Simulation summary

1. ZrGe (Cmcm): PW91 theoretical E_gap 0.00 eV; vs lab value: ZrGe (Pnma): band gap 0 eV (metallic, no gap)